When tetragonal (P42/nmc) Hf0.5Zr0.5O2 with Fe on 12.5% of the cation sites and compensating vacancies on 3.12% of the O sites (stress-free, one quasi-random Hf14Zr14Fe4O62 cell) is calculated with GGA-PBEsol (remark: not checked against measurements; the tetragonal cell is distorted, and is tetragonal only on average), the mean optical permittivity is 5.63.
When Hf0.75Zr0.25O2 with the monoclinic P21/c structure, La acceptors on 12.5% of the cation sublattice, O-site vacancies (3.12%) providing charge compensation (cell and ions relaxed to zero stress, single Hf21Zr7La4O62 SQS cell) is calculated with GGA-PBEsol (remark: not checked against measurements), the mean optical permittivity is 4.96.
When scandium-doped tetragonal ZrO2 (space group P42/nmc) with Sc on 12.5% of its cation sites and compensating vacancies on 3.12% of its O sites (cell and ions relaxed to zero stress, single Zr28Sc4O62 SQS cell) is calculated with HSE (remark: not checked against measurements), the mean optical permittivity is 4.63.
When tetragonal (P42/nmc) Hf0.5Zr0.5O2 with Sb on 12.5% of the cation sites and compensating vacancies on 3.12% of the O sites (stress-free, one quasi-random Hf14Zr14Sb4O62 cell) is calculated with r²SCAN (remark: not checked against measurements; the tetragonal cell is distorted, and is tetragonal only on average), the mean optical permittivity is 5.06.
When Pca2₁ ZrO2 with La on 12.5% and Nb on 12.5% of the cation sites (cell and ions relaxed to zero stress, single Zr24La4Nb4O64 SQS cell) is calculated with GGA-PBEsol (remark: not checked against measurements; the polar phase is strongly distorted), the mean optical permittivity is 5.55.
When tetragonal (P42/nmc) HfO2 with In on 6.25% of the cation sites and compensating vacancies on 1.56% of the O sites (clamped to the polar phase's (111) plane at -2% biaxial strain, in its own lowest orientation, one quasi-random Hf30In2O63 cell) is calculated with DFT-LDA (remark: not checked against measurements; the tetragonal cell is distorted, and is tetragonal only on average), the mean optical permittivity is 5.01.
We ran r²SCAN on oxygen-deficient tetragonal Hf0.75Zr0.25O2 (P42/nmc), 3.12% of O sites vacant with no charge compensation (cell and ions relaxed to zero stress, single Hf24Zr8O62 SQS cell) (remark: not checked against measurements) and found that its mean optical permittivity is 5.20.
When the ferroelectric orthorhombic phase of ZrO2 with 12.5% Ge on cation sites, the dopants filling neighbouring cation layers perpendicular to [100] one after another (no applied stress or strain, modeled with a Zr28Ge4O64 cell) is calculated with DFT-LDA (remark: not checked against measurements), the mean optical permittivity is 5.43.